Simulation summary

An interstitial hydrogen atom in rock salt magnesium monoxide (charge -1, atom: Mg with 6 O at 1.97 to 2.13 Å, 3.5 Å from the defect) was studied in PBEsol ΔSCF on r2SCAN geometries (remark: such values missed their lab check, which had only other elements; the frozen core may make Mg's shifts 10 to 20% too large), where its Mg 2p core-level shift relative to the perfect crystal equals -0.58 eV. An N atom (bonded to 1 Si at 1.75 Å and 3 Ga at 1.93 to 2.02 Å; 0.8 Å into the GaN from the interface at the N face (000-1) of GaN) in a stack of Si₃N₄ on polar-face GaN was studied in HSE06 (remark: one small model of the interface), where its ground-state IAO charge of N equals -0.91 e.